Calculated properties

Task: estimate the HSE06 + spin-orbit coupling result for holes in Sr2Sc2O5 (P4/mmm).
Answer: Seebeck coefficient at 600 K (doping 1e+18 per cm³) 650 μV/K, Seebeck coefficient at 600 K (doping 1e+19 per cm³) 452 μV/K, Seebeck coefficient at 600 K (doping 1e+20 per cm³) 256 μV/K and Seebeck coefficient at 600 K (doping 1e+21 per cm³) 99 μV/K

Q: What does HSE06 + spin-orbit coupling give for electrons in the conduction band of MgY2BaO5 (Immm, no. 71)?
A: The Seebeck coefficient at 600 K (doping 1e+18 per cm³) is -548 μV/K, the Seebeck coefficient at 600 K (doping 1e+19 per cm³) is -352 μV/K, the Seebeck coefficient at 600 K (doping 1e+20 per cm³) is -168 μV/K and the Seebeck coefficient at 600 K (doping 1e+21 per cm³) is -56 μV/K.

Task: estimate the r²SCAN + spin-orbit coupling result for electrons in the conduction band of C26H32N4O8Zn (P-1, no. 2).
Answer: Seebeck coefficient at 600 K (doping 1e+18 per cm³) -725 μV/K, Seebeck coefficient at 600 K (doping 1e+19 per cm³) -526 μV/K, Seebeck coefficient at 600 K (doping 1e+20 per cm³) -327 μV/K and Seebeck coefficient at 600 K (doping 1e+21 per cm³) -122 μV/K

Task: estimate the HSE06 + spin-orbit coupling result for electrons in U2SiO8·2H2O (Fddd) (remark: The electrons are so heavy that they may hop rather than move in bands, which the calculation assumes).
Answer: Seebeck coefficient at 600 K (doping 1e+18 per cm³) -819 μV/K, Seebeck coefficient at 600 K (doping 1e+19 per cm³) -621 μV/K, Seebeck coefficient at 600 K (doping 1e+20 per cm³) -422 μV/K and Seebeck coefficient at 600 K (doping 1e+21 per cm³) -223 μV/K